Calculated properties

ZnIn2SnO6 in R3; DFT-HSE06; calculated lowest direct bandgap: 3.07 eV; mass density: 7.03 g/cm³; energy relative to competing phases: 45 meV per atom
Fe5Ni3 in Cmmm; DFT-r2SCAN; volume: 11 Å^3/atom
CN2Ta6 in P-31m, Zn(i); DFT-r2SCAN; binding energy (BE) of one additional Zn atom: -4.70 eV; single-Zn insertion potential: -2.35 V; effective volume of one added zinc atom: 12.2 Å^3; difference in total cell magnetic moment (with minus without one interstitial Zn atom): 0.00 μ_B
AuInBi in R-3m; r2SCAN+rVV10; enthalpy of formation: -0.1 eV per atom
wolframite-type O4ScTa; DFT-r2SCAN; mass density: 6.89 g/cm³; energy relative to competing phases: -71 meV per atom; crystal binding energy relative to isolated atoms: 7.37 eV per atom
Al2Fe3Mn4 in P-1; DFT-r2SCAN; total magnetic moment per atom: 2.3 μ_B/atom
As10Br18Hg19 in P-1, neutral V(Br); r2SCAN+rVV10; M_tot(with vacancy) − M_tot(pristine): 0.00 μ_B
InLa3O6 in Ia-3; r2SCAN+rVV10; bulk elastic modulus: 126 GPa
Cu16Gd15O48Y in R3; DFT-HSE06 (remark: the magnetic order is undecided); maximum local magnetic moment: 6.87 μ_B; magnetization: 0.09 T
Cs3Mg2F7 in I4/mmm; DFT-r2SCAN; total magnetic moment per atom: 0.0 μ_B/atom
Cu2GaSc6 in Immm; DFT-r2SCAN; enthalpy of formation: -0.3 eV per atom
CeIn6Pt2Sn in I4/mmm, (116) slab; RPBE; work function Φ: 3.9 eV